First-principles data

orthorhombic LaMgPt in Pnma was studied in DFT-r2SCAN, where its L* (CIELAB colour) equals 79, its CIE 1976 a* coordinate equals -2, its b* (CIELAB color) equals 8 and its CIELAB chroma C* equals 8.
Within DFT-r2SCAN, tetragonal Ca2Cu4InSn3 in P-4m2 is found to have a L* (CIELAB colour) of 78, a CIE 1976 a* coordinate of 6, a b* (CIELAB color) of 11 and a CIELAB chroma C* of 12.